[HSE06] ZnWO4, film with its surfaces parallel to the (001) planes, ~8 Å thick ({101} of the parent tetragonal lattice): electron affinity = 4.71 eV
[HSE03] In4GaP5 [I-4], (100) surface, 13.7 Å film: theoretical band gap = 1.53 eV; vs measured: bulk Ga0.2In0.8P (alloy, F-43m): band gap 1.54 eV (single crystal, 300 K, direct, absorption)
[PBEsol+DMFT] CrRh2 [I41/amd], (001) surface, 16.9 Å film: largest lasting moment of a d shell in the paramagnet = 3.722 μB, largest instantaneous moment of a d shell = 3.937 μB
[PBEsol] AgCdInSe3 [Cm]: bulk modulus = 53 GPa
[r2SCAN] CrCo3 [P6_3/mmc, no. 194] (remark: doubtful): net moment = 0.28 μB/atom
[PBEsol] W2MoVO8(010) [Cmmm, no. 65], 6.8 Å thick layer: net moment = 0.06 μB/atom
[PBEsol] Pb8SSe6Te [Cmmm, no. 65], neutral Te-on-Pb antisite defect (Te_Pb) (next to 6 Se), 32-atom cell, chemical potentials of the pure elements: defect formation energy = 2.06 eV
[HSE12s] TaPd5Al4(101) [P4/mmm, no. 123], 8.7 Å thick layer: density of states within about 0.2 eV of the Fermi level = 0.360 states/eV per atom
[HSE12] Y2ScGa6 [P-31m, no. 162]: density of states within about 0.4 eV of the Fermi level = 0.336 states/eV per atom
[optB86b-vdW] Ta4MoSSe9 [Cm], Bi substituting for Se (site 9 of 9), 1 in 27 (remark: doubtful: it includes the strain energy of another functional's geometry): substitution energy = 2.01 eV
[rVV10] 1T-VS2 [P-3m1, no. 164], F-on-S substitution (F_S), with 25% fluorine: density of states within about 0.4 eV of the Fermi level = 0.710 states/eV per atom, spin polarisation near the Fermi level = 57.61 %, net spin moment of the cell = 2.517 μB, largest spin moment on one atom = 1.682 μB
[PBEsol] LaLu3Cr4C2Si4 [Amm2, no. 38]: volume = 15.6 Å³/atom
[HSE06] SnGeSe3 [P-31m]: density of states within about 0.2 eV of the Fermi level = 0.319 states/eV per atom
[HSE06] Lu2Ir2O7 [Fd-3m, no. 227], neutral O vacancy defect (Vac_O) (next to 2 Ir), cell size N_atoms = 44: density of states within about 0.4 eV of the Fermi level = 0.266 states/eV per atom
[r2SCAN] Ba5As2 [P-1, no. 2], neutral As vacancy defect (Vac_As), 28-atom supercell, As-rich conditions: defect formation energy = 3.63 eV
[PBEsol] AgZnGa(100) [I4mm, no. 107], 12.1 Å thick layer (remark: doubtful): density of states within about 0.2 eV of the Fermi level = 0.243 states/eV per atom
[PBEsol] Cs2CuAuI6 [I4/mmm, no. 139]: lowest optical phonon at the zone centre (negative if imaginary) = 22.61 cm⁻¹
[r2SCAN] MgCoZn12 [C2/m]: density of states within about 0.4 eV of the Fermi level = 0.264 states/eV per atom
[PBEsol] WTi7Si5Ge3 [Pm], neutral Ti vacancy (site 3 of 7), 32-atom cell: mean outward shift of the defect site's first shell of neighbours = -0.075 Å, largest shift of a host atom = 0.202 Å
[r2SCAN] Cr5MnRh6(010) [Cmmm, no. 65], 16.9 Å thick layer (remark: not the ground state; doubtful: it includes the strain energy of another functional's geometry): surface energy = 2.34 J/m2
[LDA] Zr2S3(11-20) [R-3, no. 148], 9.2 Å thick layer (remark: doubtful: it includes the strain energy of another functional's geometry): surface energy = 1.01 J/m2
[BLYP] MgZn2Te3(010) [Cmc2_1, no. 36], 11.4 Å thick layer: ionization energy = 4.94 eV
[SCAN0] K6MnTe4 [P6_3mc, no. 186], neutral Te vacancy defect (Vac_Te) (8-fold site), cell size N_atoms = 44: theoretical widest gap near the Fermi level = 1.428 eV, theoretical gap between filled and empty levels = 1.385 eV, net spin moment of the cell = 20 μB, largest spin moment on one atom = 4.560 μB
[HISS] Ag12CuIn3 [P4/mmm, no. 123], neutral Ag vacancy defect (Vac_Ag) (site 1 of 5), cell size N_atoms = 32: density of states within about 0.4 eV of the Fermi level = 0.265 states/eV per atom